Calculated properties

At the OFR2 level, tetragonal Nb2PdSi2 in P4/mbm shows an average DOS within approximately ±0.4 eV of the Fermi level of 0.562 states/eV per atom.
According to HSE06+D3(BJ), trigonal Hf4PtSe6Te4 in P3m1 has an average DOS within approximately ±0.4 eV of the Fermi level of 0.131 states/eV per atom.